compound; symmetry; case; method; remark; result
reaction of HF with Hf(OH)3(NH2) in water to give NH3 and HfF(OH)3; -; 1 M undissociated species in pure water, implicit solvent only; LC-ωPBE-D3(BJ)/SMD//B3LYP-D4; "checked against only a few measurements; the continuum hydrates HF too weakly"; Gibbs energy of reaction at 25 °C -136.7 kJ/mol
In + Br dissociation channel of the isolated InBr molecule; -; -; PBE0-D3(BJ)//ωB97X-D3(BJ); not checked against measurements; bond dissociation energy at 0 K 3.86 eV
4H-SiC; P63mc; interstitial Ni, 4H polytype, charge +1, spin 1/2, about Cs symmetry, nucleus: Si with 4 C at 1.85 to 1.89 Å, 3.79 Å from the atom with the most spin, mean of 2 alike; DFT-HSE06; the isotropic part lacks core polarization; "principal ²⁹Si hyperfine value (smallest in size) -8.73 MHz; principal ²⁹Si hyperfine value (middle in size) -9.09 MHz; principal ²⁹Si hyperfine value (largest in size) -17.2 MHz"
Hf(NMe2)4 adsorbed on bare hexagonal La2O3(0001); -; adsorbed as the whole molecule, 0.83 per square nanometre; HSE06-D3//r²SCAN+rVV10; not checked against measurements; adsorption energy (negative if bound) -3.09 eV
a-InGaZnO4 cooled at a rate of 270 × 10¹² K/s; -; "O atom (bonded to 2 In and 1 Zn; 3.99 Å from the defect) at an O vacancy (charge +2; the missing O was bonded to 1 In, 1 Ga and 1 Zn; nearest metals Zn at 2.1 Å, In at 2.5 Å, Ga at 3.0 Å, Ga at 3.1 Å and Ga at 3.5 Å)"; DFT-r2SCAN; "not checked against measurements; a learned potential made the glass; without the cell's charged background, about 0.2 eV higher per unit of positive charge; with the core hole its sign may differ"; "initial-state O 1s binding-energy shift (relative to its element's mean in the defect-free film) -0.36 eV; initial-state O 1s binding-energy shift (relative to the same atom without the defect) -0.10 eV"
gas-phase dissociation TeMe(NCO)⁻ → Te(NCO) + CH3⁻; -; -; ωB97M-V//ωB97X-D3(BJ); not checked against measurements; dissociation energy at 0 K 3.58 eV
gaseous YBr3; -; name: yttrium tribromide; binary-encounter-Bethe (BEB) theory on Hartree-Fock orbitals with an ωB97M-V threshold; "not checked against measurements; Hartree-Fock's electronic state may differ from DFT's"; "peak total electron-impact ionization cross section 15.6 Å²; electron energy at the peak of the ionization cross section 62 eV"
clean (110) facet of W; -; "reaction Hf(NMe2)4 → C8H23HfN4* + H* (by C-H scission; Hf(NMe2)4 = tetrakis(dimethylamido)hafnium) at a full inhibitor layer of (diethylamino)trimethylsilane (bound by SiMe3(NEt2) → SiC7H18N* + ½ H2; 2.0 per nm²), lateral cell area 1.48 nm², under 10 Pa of gas"; transition-state theory on rev-vdW-DF2//r²SCAN+rVV10; "not checked against measurements; an unconfirmed saddle; assumes that the H is carried off; its electronic state is in doubt; the inhibitors move aside, over an unknown barrier; with estimated vibrations"; "log10 of the net rate per site in s⁻¹, ignoring competing reactions (150 °C) -15.2; log10 of the net rate per site in s⁻¹, ignoring competing reactions (250 °C) -13.6; log10 of the net rate per site in s⁻¹, ignoring competing reactions (350 °C) -12.5"
surface reaction BOC(CH3)(CHC(CH3)(O))(ads) → acac(ads) + B(ads) on Rh(111); -; acac: acetylacetonate; harmonic transition-state theory on RPBE//rev-vdW-DF2; a much lower path may exist; "log10 of the forward rate constant in s⁻¹ (200 °C) -4.1; log10 of the forward rate constant in s⁻¹ (300 °C) -1.1; log10 of the forward rate constant in s⁻¹ (400 °C) 1.0; log10 of the backward rate constant in s⁻¹ (300 °C, per site at unit coverages) 7.8"
S substituting for one Mo atom 2.3 Å beneath the stepped Mo(321) surface; -; -; rev-vdW-DF2; -; "height of S above the clean surface's top atoms -2.85 Å; displacement of S from the lattice site 0.61 Å; distance from S to the nearest Mo 2.29 Å; Bader charge of S -0.97 e; largest displacement of a host atom 0.70 Å"
solid Ti(C11H19NSi)Cl2 (C11H19NSi has SMILES CC(C)(C)[N-][Si](C)(C)c1ccc[cH-]1); -; crystalline molecular solid, P-1, 2 formula units per primitive unit cell, crystallographic disorder removed in the model; r²SCAN-D4//rev-vdW-DF2; the same calculation in rev-vdW-DF2 missed its lab check on differences between like compounds; "static sublimation energy (no vibrations) 93.5 kJ/mol; sublimation enthalpy at 298 K (estimated as the static energy minus 2RT) 88.5 kJ/mol; D4 dispersion part of the static sublimation energy 58.8 kJ/mol"
thermal atomic layer deposition of MoSi2 from MoF5, followed by Si2Cl6 and then H2, on the Si-terminated (112) surface of tetragonal MoSi2; -; doses: 10 Pa for 2 s then 100 Pa for 10 s then 100 Pa for 10 s, with 5 s purges; a mean-field microkinetic model on rev-vdW-DF2 (worse than guessing on published processes); "this model missed its lab check; growth from the precursor alone may be false; saturation is unsure, as dense layers rebuild the surface; by-products leave only because the model's crowding weakens their binding; unlimited, CVD-like growth from an endless supply of gas, off the film's composition"; "net Mo growth per cycle (200 °C) 2000 atoms/nm²; net Si growth per cycle (200 °C) 0.00 atoms/nm²; net Mo growth per cycle (300 °C) 660 atoms/nm²; net Si growth per cycle (300 °C) 0.00 atoms/nm²; net Mo growth per cycle (400 °C) 58 atoms/nm²; net Si growth per cycle (400 °C) 0.00 atoms/nm²"
N adsorbed on clean Ni(100), coverage 16.7 nm⁻²; -; reaction NH3(g) → N(surface) + 3/2 H2(g), 0.96 nm² surface cell; r²SCAN+rVV10; "this method missed its lab check; a rebuilt layer, which a real surface needn't reach; its electronic state is in doubt"; mean reaction energy (from zero up to this coverage) 0.67 eV
the product complex of the gas-phase protolysis Ni(CH2CHCH2)2 + HCl → Ni(CH2CHCH2)Cl + CH3CHCH2; -; singlet; ωB97M-V//ωB97X-D3(BJ); not checked against measurements; enthalpy at 298 K relative to the separated reactants -113.0 kJ/mol
the gas-phase reaction Hf(NHMe)(NMe2)3 → Hf(NMe2)3 + NHMe; -; -; ωB97M-V//PBE0-D3(BJ); not checked against measurements; "bond dissociation enthalpy at 298 K 415.4 kJ/mol; Gibbs energy of reaction at 298 K and 1 bar 366 kJ/mol; Gibbs energy of reaction at 500 K and 1 bar 331 kJ/mol; Gibbs energy of reaction at 700 K and 1 bar 296 kJ/mol"
the reaction Co(CO)2* → Co(CO)* + CO* on Si-terminated CoSi2(111); -; -; rev-vdW-DF2; -; "Co-C distance in the transition state (breaking bond) 2.34 Å; magnitude of the transition state's imaginary frequency (rigid slab) 56 cm-1; net Bader charge on the adsorbate in the transition state -0.52 e; zero-point correction to the forward barrier -0.01 eV"
clean C54-TiSi2(001); -; "surface Ti atom (bonded to 7 Si, and to O and C of the adsorbate; 0.1 Å above the adsorbate-free surface's top heavy atom) beside intact adsorbed CoCp(CO)2, coverage 0.64 × 10¹⁴ cm⁻²"; RPBE ΔSCF on r²SCAN+rVV10 geometries; "its lab check passed, but had no case like this; the thin slab distorts; the surface is metastable, as it has a lower form; its calibration, in a metal, may not carry over; at best metastable, as a reacted form is lower; a bond of the surface opens"; core-level Ti 2p3/2 binding energy (from the Fermi level, calibrated to one measured line) 454.03 eV
free-standing (111) slab of polar orthorhombic (Pca21) ZrO2 with 8 cation layers; -; polar axis along c, in-plane lattice parameters relaxed, areas refer to the as-cut cell, clean surfaces; r²SCAN+rVV10; not checked against measurements; "polar displacement in the film's middle as a share of the bulk's (along the bulk's direction) 74 %; polar displacement of the cations relative to the anions in the film's middle (in-plane magnitude) 0.218 Å; polar displacement of the cations relative to the anions in the film's middle (toward the positive face) 0.063 Å"
the fcc Rh(111) / 3 atomic planes of N-terminated rock-salt TiN(111) / fcc Rh(111) junction; -; listed from the bottom up, matched at 9:7:9 surface cells, strained by up to 1.2%, each crystal's close-packed rows turned from the last one's by 19° then 19°, the two leads aligned; DFT-r2SCAN; an idealized interface; "interlayer spacing (between the TiN and the upper Rh) 1.71 Å; shortest N-Rh distance (between the TiN and the upper Rh) 1.99 Å; shortest Ti-Rh distance (between the TiN and the upper Rh) 2.98 Å"
the reaction Rh(acac)(CO)* → Rh(CO)* + acac* on Al/Rh-terminated RhAl(110); -; acac: acetylacetonate; harmonic transition-state theory on rev-vdW-DF2; this method missed its lab check on barriers; "log10 of the forward rate constant in s⁻¹ (200 °C) 5.6; log10 of the forward rate constant in s⁻¹ (300 °C) 7.0; log10 of the forward rate constant in s⁻¹ (400 °C) 8.0; log10 of the backward rate constant in s⁻¹ (300 °C, per site at unit coverages) 9.9"
bare wurtzite ZnO(10-10); -; ordered monolayer of the thiol C10H5F17S (R-SH → RS* + H*, R = 1H,1H,2H,2H-perfluorodecyl, H* on a surface anion), coverage 2.98 molecules nm⁻², 1 per surface cell; r²SCAN+rVV10 on rev-vdW-DF2 geometries; "this kind of calculation missed its lab check; such changes were mostly too negative"; change in work function on coating (the step in the vacuum level, with no band bending) 0.41 eV
a-In-Ga-O (cation ratio In:Ga = 3:1); -; O atom (bonded to 3 In at 2.05 to 2.22 Å), defect-free, melt-quenched sample 4; HSE06 on r²SCAN geometries; "such values missed their lab check; a learned potential made the glass"; quadrupole coupling C_Q of ¹⁷O 6.30 MHz
SiHOC(CH3)(CHC(CH3)(O))(a) fragmentation to acac(a) + SiH(a) on (011)-oriented IrSi with a terminating layer of Si (axes chosen so that b < a < c); -; acac: acetylacetonate; harmonic transition-state theory on rev-vdW-DF2; "this method missed its lab check on barriers; a much lower path may exist"; "log10 of the forward rate constant in s⁻¹ (200 °C) 0.8; log10 of the forward rate constant in s⁻¹ (300 °C) 3.2; log10 of the forward rate constant in s⁻¹ (400 °C) 4.9; log10 of the backward rate constant in s⁻¹ (300 °C, per site at unit coverages) 10.1"
gaseous Ti(O)H2; -; name: dihydridooxotitanium; PBE0-D3(BJ)//ωB97X-D3(BJ); not checked against measurements; "vertical ionization energy 10.50 eV; adiabatic ionization energy (the cation is rearranged) 7.05 eV; vertical electron affinity 1.37 eV; adiabatic electron affinity 1.74 eV; anion vertical detachment energy 2.07 eV"